DFT results

Calculations on a random alloy of Sc0.733Ca0.267Ge (Cmcm) with r2SCAN yield a ΔE$_f$ of -0.80 eV per atom.